Computed values

formula	symmetry	method	result
Na2Sr3ThS6	C2/m	r²SCAN+rVV10 shifted to the HSE06 gap	refractive index along the b axis at 589 nm 2.22; refractive index n at 7° from [100] (λ = 589 nm) 2.23; n (λ = 589 nm, E nearly ⊥ ab) 2.25
CrRhCl6	C2	r²SCAN+U+rVV10 shifted to the HSE06 gap	refractive index n for 589 nm light polarised normal to (001) 2.12; n (E ∥ a, λ = 589 nm) 2.26; refractive index along the b axis at 589 nm 2.27